Calculated properties

1. triclinic Sn2Pb5S7 (No. 2): vdW-DF3-opt2 calculated HOMO-LUMO gap 0.000 eV
2. trigonal Al2GaPSb2 (No. 156), In atom occupying an Al lattice site (In_Al) (next to 4 Sb), 1 of 18 replaced: HSE12s calculated HOMO-LUMO gap 0.160 eV